Within r²SCAN, interstitial C at the asymmetric Σ51 (1 -4 0)/(-10 -2 7) GB (48.9°) in bcc Mo (site ranked 64 of 123 by stability with a machine-learned interatomic potential (1 = most stable), 0.81 solute atoms/nm²) (remark: not checked against measurements) is found to have a segregation energy relative to the most stable bulk Mo site (negative = bound) of -0.96 eV. Within transition-state theory on optB88-vdW//r2SCAN+rVV10, the reaction Hf(NO3)4 → Hf(NO3)3* + NO3* (with one of the surface's OH pulled off it and onto the Hf) on amorphous Ta2O5 with 4.7 OH per nm² (1.27 nm² cell, gas at 10 Pa) (remark: r2SCAN+rVV10 missed its lab check on sticking probabilities; one patch of a glass that a learned potential made; the product can fall back, so it assumes a further step that takes 1 s; the slab has a lower form; with estimated vibrations) is found to have a log10 of the net rate per site in s⁻¹ at 150 °C, ignoring competing reactions of -5.8, a log10 of the net rate per site in s⁻¹ at 250 °C, ignoring competing reactions of -4.6, a log10 of the net rate per site in s⁻¹ at 350 °C, ignoring competing reactions of -3.8 and a log10 of the net rate per site in s⁻¹ at 450 °C, ignoring competing reactions of -3.7. monoclinic (P21/c) HfO2 where La and Sc occupy 3.12% and 3.12% of the cation sites and compensating vacancies occupy 1.56% of the O sites (cell and ions relaxed to zero stress, single Hf30LaScO63 SQS cell) was studied in HSE06 (remark: not checked against measurements), where its smallest of the three pseudocubic lattice parameters equals 5.140 Å, its intermediate pseudo-cubic cell parameter equals 5.189 Å and its largest of the three pseudocubic cell lengths equals 5.312 Å. An In atom (with a share of the trapped electrons; neighbours O at 2.18, 2.22, 2.32 and 2.38 Å; nearest metal Zn at 2.67 Å; 1.62 Å from the defect) at an O vacancy holding one H (charge -1; as H on metal; the missing O was bonded to 3 Ga; nearest metals In at 1.6 Å, Zn at 1.7 Å, In at 2.6 Å, Ga at 2.7 Å and Zn at 3.9 Å) in non-crystalline In–Ga–Zn oxide with [In]:[Ga]:[Zn] = 1:2:1 was studied in r²SCAN (remark: not checked against measurements; a learned potential made the glass; metals trap two of the electrons, and in HSE06 such forms are almost never as stable as charge +1; without the cell's charged background, about 0.2 eV higher per unit of positive charge; with the core hole its sign may differ), where its In 1s XPS binding energy shift (initial-state approximation) referenced to the mean of all In sites in the defect-free film equals 0.21 eV and its In 1s binding energy shift in the initial-state approximation, relative to the same atom without the defect equals 0.30 eV. an O vacancy holding one H in amorphous InGaZnO4 (mean over sites, Fermi level at the conduction band minimum, against ½O2 and ½H2) was studied in r²SCAN (remark: a learned potential made the glass; not checked against measurements), where its defect formation energy E^f[X^q] for q = +1 equals 3.06 eV. Within r2SCAN-D4//PBE0-D3(BJ), the gas-phase reaction ZnMe(OiPr) → ZnMe(OH) + propene (remark: not checked against measurements) is found to have an enthalpy of activation, ΔH‡, at T = 298 K for one step of 237.5 kJ mol⁻¹. Within PBEsol ΔSCF on HSE06 geometries, an In atom (bonded to 5 O at 2.06 to 2.27 Å; 3.3 Å from the defect's centre; 6.6 Å into the amorphous In3GaZn2O8 from the interface) at an O vacancy with added 2 H (charge +2; 6.0 Å into the amorphous In3GaZn2O8 from the interface) in a stack of a-Al2O3/a-In3GaZn2O8 stack (remark: atoms' shifts narrowly missed their lab check; one small model of the interface; includes a wider rearrangement of the stack; the passivant doesn't stay bonded at the defect) is found to have an In 3d core-level shift relative to the same atom in the defect-free structure of 1.10 eV, an initial-state In 3d binding energy shift relative to the same atom in the defect-free structure of 1.20 eV and an In 3d ΔBE, final-state part (with defect minus without, same atom) of -0.10 eV. Within r²SCAN, interstitial O in amorphous Ga2O3 (at a site where it rests at charge 0 as a peroxide ion, with O bonded to Ga at 1.95 Å, Ga at 1.97 Å, and O bonded to Ga at 1.91 Å, Ga at 2.03 Å, Fermi level at the conduction band minimum, against ½O2) (remark: a learned potential made the glass; not checked against measurements, and a related check on crystals missed; one site in one model) is found to have a defect formation energy E^f[X^q] for q = 0 of 0.87 eV and a defect formation energy E^f[X^q] for q = -2 of -2.01 eV. Within ωB97M-V//ωB97X-D3(BJ), the gas-phase dissociation Ge(OH)(Me-amd)⁺ → Ge(OH) + Me-amd⁺ (rearranged) (Me-amd: N,N'-dimethylacetamidinato) (remark: not checked against measurements) is found to have an energy change on dissociation at 0 K of 4.27 eV. Within rev-vdW-DF2//r2SCAN+rVV10, AlCl3/monolayer MoSe2, freestanding (intact molecule, surface coverage 0.66 nm^-2) (remark: not checked against measurements) is found to have an energy of adsorption from half an isolated Al2Cl6 molecule of -0.08 eV. Within HSE06-D3(BJ)//r2SCAN+rVV10, the reaction NiH* + Cl* + H2(g) → NiH2* + HCl(g) at a top Ni atom (originally bonded to 5 Cl) on (10-14)-oriented NiCl2 surface (1.44 nm² slab cell) (remark: not checked against measurements; a state may be metastable; includes a rearrangement of the surface) is found to have an energy of reaction for ligand uptake of 1.51 eV. a free-standing (111) film of 5 cation layers cut from polar orthorhombic (Pca21) ZrO2 (polar axis c, with 2 × (O replaced by 2 F) on each face per 46 Å² cell) was studied in one-shot HSE06 on r2SCAN+rVV10 orbitals and geometries (remark: this method missed its lab check; it may have no barrier to the lower form; only metastable; the k-mesh can miss a band edge), where its E_vac − E_VBM(bulk) at the positive polar surface equals 8.99 eV and its ionization energy from the bulk VBM at the negative polar surface equals 10.29 eV. The O-Zn pair (O_i–Zn_Si) in Si (charge -1, spin 1/2, about Cs symmetry, nucleus: Si with 3 Si at 2.33 to 2.36 Å and 1 Zn at 2.36 Å, 3.46 Å from the atom with the most spin) was studied in HSE06 (remark: the isotropic part lacks core polarization), where its isotropic ²⁹Si hyperfine parameter A_iso equals -127 MHz and its anisotropic ²⁹Si hyperfine constant b (A∥ = a + 2b) equals -17.7 MHz. an isolated Mo⁰–Cs⁰ atom pair (lowest electronic state found, interaction energy divided by the bare nuclear Coulomb repulsion) was studied in scalar-relativistic r2SCAN (remark: not checked against measurements), where its screening function at r = 2.4 Å equals 8.4e-05, its screening function at r = 2.6 Å equals 3.69e-05, its screening function at r = 2.8 Å equals 4.53e-06 and its screening function at r = 3 Å equals -1.96e-05. the reaction WBr2* → WBr* + Br* on W(110) was studied in harmonic transition-state theory on rev-vdW-DF2 (remark: this method missed its lab check on barriers), where its log₁₀ of the forward rate constant k_f (s⁻¹) at 200 °C equals 7.9, its log₁₀ of the forward rate constant k_f (s⁻¹) at 300 °C equals 8.7, its log₁₀ of the forward rate constant k_f (s⁻¹) at 400 °C equals 9.3 and its log10 k_b (s⁻¹ per site, unit coverages) at 300 °C equals 8.8. Within HSE06 (relaxed in HSE06), O interstitial in amorphous In-Zn-O (In:Zn = 5:1) (averaged over sites) (remark: a learned potential made the glass; not checked against measurements, and a related check on crystals missed; the RPA puts such levels lower in energy) is found to have an E_CBM - E(0/2−) of 0.46 eV.